Simulation summary

Calculations on Si4Ge3C (space group P-43m) (+3% biaxial strain in the (111) plane, other dimensions held) with PET-OMat-S (machine-learned potential) yield an elastic strain energy of 22.03 meV/atom and a ⟨σ_∥⟩ (tension positive) of 5.989 GPa. Calculations on ordered Si0.5Sn0.5 (space group R-3m) (+2% biaxial strain in the (11-20) plane) with GFN1-xTB (tight binding) yield an elastic strain energy of 6.770 meV/atom and a ⟨σ_∥⟩ (tension positive) of 1.892 GPa. With PBE, we obtain for a nanosheet of BN (+1.5% biaxial strain in its plane) an elastic strain energy of 12.18 meV/atom and a mean in-plane stress (σ_xx + σ_yy)/2 (negative in compression) of 4.961 N/m. With PET-MAD-S 1.6 (machine-learned potential), we obtain for Sr2NCl (space group R-3m) (-4.5% biaxial strain in the (0001) plane, other dimensions held) an elastic strain energy of 41.34 meV/atom and a ⟨σ_∥⟩ (tension positive) of -6.891 GPa. Calculations on α-Si3N4 (space group P31c) (-3.6% biaxial strain in the (0001) plane, other dimensions held) with GFN1-xTB (tight binding) yield an elastic strain energy of 42.20 meV/atom and a ⟨σ_∥⟩ (tension positive) of -17.41 GPa. Calculations on La2YLuO6 (space group Pm) (-3% uniaxial strain along [001], other dimensions held) with MACE-MPA-0+D3(BJ) (machine-learned potential) yield an elastic strain energy of 9.947 meV/atom and a σ (uniaxial, tension positive) of -7.407 GPa. Calculations on ordered Cd0.5Zn0.5O (space group Cm) (-2% biaxial strain in the (001) plane) with PET-OMat-S+D3(BJ) (machine-learned potential) yield an elastic strain energy of 4.129 meV/atom and a ⟨σ_∥⟩ (tension positive) of -2.362 GPa. Calculations on B1 SrTe (-2.4% biaxial strain in the (111) plane) with CHGNet 0.3.0 (machine-learned potential) yield an elastic strain energy of 2.806 meV/atom and a ⟨σ_∥⟩ (tension positive) of -0.564 GPa. Calculations on ordered Ga0.75Al0.25P0.5As0.5 (space group Pm) (-0.8% biaxial strain in the (001) plane) with LDA yield an elastic strain energy of 1.458 meV/atom and a ⟨σ_∥⟩ (tension positive) of -1.423 GPa. Calculations on ZrCl4 (space group P2/c) (+2.4% uniaxial strain along [100], other dimensions held) with LDA yield an elastic strain energy of 1.127 meV/atom and a σ (uniaxial, tension positive) of 0.556 GPa. With PET-OMat-S (machine-learned potential), we obtain for GeSi3C (space group Cm) (+2% biaxial strain in the (001) plane) an elastic strain energy of 8.221 meV/atom and a ⟨σ_∥⟩ (tension positive) of 3.926 GPa. Calculations on AlCu (space group R-3m) (+2.4% biaxial strain in the (10-10) plane) with EAM (force field) yield an elastic strain energy of 9.090 meV/atom and a ⟨σ_∥⟩ (tension positive) of 4.504 GPa.